Mg4Hf4CuAg3Zn4 in P-43m | r2SCAN | energy of mixing from MgHfCuZn and MgHfAgZn in the F-43m structure -0.818 meV/atom
Mg4Hf4Cu3AgZn4 in P-43m | r2SCAN | energy of mixing from MgHfCuZn and MgHfAgZn in the F-43m structure 1.043 meV/atom